Calculated properties

compound; case; theory; remark; result
a-In–Ga–Zn–O with cation ratio In:Ga:Zn = 2:1:3; "O atom (bonded to 4 In; 2.66 Å from the defect) at an O vacancy holding one H (charge -1; as H on metal; the missing O was bonded to 1 In, 1 Ga and 1 Zn; nearest metals Zn at 1.7 Å, Ga at 1.7 Å, In at 2.3 Å, In at 2.8 Å and Zn at 3.2 Å)"; LAK on r2SCAN geometries; "such values missed their lab check; a learned potential made the glass; it may ionize in a larger cell; metals trap two of the electrons, and in HSE06 such forms are almost never as stable as charge +1"; quadrupole coupling C_Q of ¹⁷O -2.38 MHz
non-crystalline In-Ga oxide of metal composition In:Ga = 1:1; In atom (bonded to 6 O at 2.07 to 2.45 Å), defect-free, quenched sample 7; LAK on r2SCAN geometries; "such values missed their lab check, which had only other elements; a learned potential made the glass"; quadrupole coupling C_Q of ¹¹⁵In 207 MHz
β-gallium sesquioxide; Fe_Ga-Be_Ga complex, in its lowest form at each charge; HSE06; not checked against measurements; "relaxation volume (charge +1, Fermi level at the valence band top) -8.6 Å³; relaxation volume (charge +1, Fermi level at the conduction band bottom) -1.2 Å³"
clean GaN(10-10) slab; Mo atom (bonded to 6 F, and to N of the surface) of intact adsorbed MoF6, coverage 1.01 per nm²; PBEsol ΔSCF on r2SCAN+rVV10 geometries; "not checked against measurements; less sure, as electrons probably drifted into a level that the hole pulls down; less sure for a transition metal in a compound"; core-level Mo 3d5/2 binding-energy shift (relative to Mo bonded to 6 F in gaseous MoF6) -5.36 eV
SnO2:As (P42/mnm, 2.08% of Sn sites, [As] = 5.7×10²⁰ cm⁻³); periodic array of neutral dopants, at the undoped r2SCAN lattice, no spin-orbit coupling; LAK on r2SCAN geometries; not checked against measurements; dopant scattering potential for electrons (rms matrix element times cell volume, between states 0.57 Å⁻¹ apart and 1.07 eV from the band edge) 250 eV Å³
non-crystalline In-Zn oxide of metal composition In:Zn = 1:3; "Zn atom (bonded to 4 O; 2.95 Å from the defect) at interstitial H (charge -1; as a hydroxyl; nearest metals In at 2.6 Å, Zn at 2.7 Å, In at 2.7 Å, Zn at 2.9 Å and Zn at 2.9 Å)"; r2SCAN; "such values missed their lab check; a learned potential made the glass; it may ionize in a larger cell; metals trap two of the electrons, and in HSE06 such forms are almost never as stable as charge +1; includes a lasting rearrangement of the glass"; "quadrupole coupling C_Q of ⁶⁷Zn -21.3 MHz; field-gradient asymmetry η 0.81"
sphalerite-type cadmium(II) telluride; H_i-Na_Cd complex, charge 0, C3v symmetry, atom: the defect's H, with 1 Te as neighbours; r2SCAN; -; "on-site force constant (stiffest axis, with all other atoms held) 16.0 eV/Å²; on-site force constant (middle axis, with all other atoms held) 0.53 eV/Å²; on-site force constant (softest axis, with all other atoms held) 0.52 eV/Å²; harmonic zero-point energy with H less that with D 51 meV"
V_Si near the SiO2/4H-SiC(1-100) interface; 5.6 Å into the 4H-SiC from interface 2, at a site bonded to 4 C; HSE06; "one site in one model; shallow levels aren't counted; the defect moves or rebonds away from this site"; "stable charge with the Fermi level at the VBM of 4H-SiC 2 e; stable charge with the Fermi level at the CBM of 4H-SiC -3 e"
lead at the coincidence-lattice interface between the (001) faces of Mo and TiN; substituting on the most open Mo site, one solute atom per 0.79 nm², matched at 8:9 surface cells, rotated by 45°, TiN strained by -0.7% and -0.7%; r2SCAN; "not checked against measurements; an idealized interface, with no sites tried inside the TiN"; segregation energy from a substitutional site in bulk Mo (negative if bound) -0.69 eV
B1 magnesium monoxide; Cd_Mg, charge +1, spin 1/2, about D2h symmetry; DD-PBE0 on HSE06 geometries; -; "net spin on all the Cd atoms 0.12 electrons; net spin on all the Mg atoms -0.02 electrons; net spin on all the O atoms 0.90 electrons"
near-interface Si dangling bond with three N back-bonds at Si3N4 on both polar faces of Al0.25Ga0.75N; 1.0 Å into the amorphous Si3N4 from interface 2, the N face, (000-1), of Al0.25Ga0.75N against Si3N4, total charge 0, reaction: Si-H + HF → Si-F + H2; r2SCAN; "one path at one site in one model; only H's modes are counted; not checked against measurements"; "zero-point correction to the forward barrier (with hydrogen) -0.091 eV; zero-point correction to the forward barrier (with deuterium) -0.064 eV; zero-point correction to the reverse barrier (with hydrogen) -0.029 eV; zero-point correction to the reverse barrier (with deuterium) -0.020 eV; zero-point correction to the reaction energy (with hydrogen) -0.062 eV; zero-point correction to the reaction energy (with deuterium) -0.044 eV"
additional F atom in a-Ru80P20; mean over cells; r2SCAN on a learned potential's geometries; "a learned potential made the glass; too high, as those sites weren't relaxed in DFT"; median energy of its other sites above the most stable 1.85 eV
unpassivated Cu(100) surface; reaction NH3 → NH2* + H* (dissociative adsorption), 1.01 nm² cell; rev-vdW-DF2//r2SCAN+rVV10; not checked against measurements; "adsorption energy before reaction (negative if bound) -0.74 eV; reaction energy (from the separated reactants to the product) -0.32 eV; reaction energy (from the separated reactants to the product, at the best site found) -0.37 eV"
polar orthorhombic (Pca21) ZrO2 with Sc on 12.5% of the cation sites and W on 6.25% of the cation sites; stress-free, one quasi-random Zr26Sc4W2O64 cell; HSE06 on r2SCAN+rVV10 geometries; not checked against measurements; calculated band gap (counting any defect levels) 3.8 eV
bare InP(110); "C atom (bonded to 3 H and C; one of 2 alike) of intact adsorbed iPrOH, coverage 0.68 per nm²"; PBEsol ΔSCF on r2SCAN+rVV10 geometries; not checked against measurements; core-level C 1s binding-energy shift (relative to C bonded to 3 H and C in gaseous iPrOH, a mean over 2 such atoms) -0.74 eV
non-crystalline Ga-Zn oxide of metal composition Ga:Zn = 1:1; O vacancy (charge 0); r2SCAN; "not checked against measurements; a learned potential made the glass; with the core hole its sign may differ; some sites include a lasting rearrangement of the glass"; "initial-state O 1s binding-energy shift (averaged over the O within 4 Å of the defect, relative to the same atoms without it, mean over 32 sites) -0.03 eV; initial-state O 1s binding-energy shift (averaged over the O within 4 Å of the defect, relative to the same atoms without it, lowest of 32 sites) -0.19 eV; initial-state O 1s binding-energy shift (averaged over the O within 4 Å of the defect, relative to the same atoms without it, highest of 32 sites) 0.12 eV; scatter (1σ) of the initial-state O 1s binding-energy shift (among 32 sites, each averaged over the O within 4 Å of the defect, relative to the same atoms without it) 0.08 eV"